First-principles data

* Ra₃Pd₂S(010) surface in Cmmm: DFT-r2SCAN E_surf 0.26 J/m²
* Ba₄NiP₂(001) surface in I4̄2d, spin polarization neglected: DFT-r2SCAN (remark: may be polar) E_surf 0.55 J/m²